DFT results

r²SCAN+rVV10 run on α-cristobalite SiO2(101) with a single-silanol density of 4.9 nm⁻², band of the bend of CH bonded to two C and Hf (the 3rd highest in wavenumber of 4 such; 6 modes per cell) at the reacting site after the step O-H* + Hf(MeCp)2Me(OMe) → O-Hf(MeCp)2Me* + MeOH, 1.6 nm² cell (remark: the product may have lower forms) finished: participation of the named motion in the band = 78 %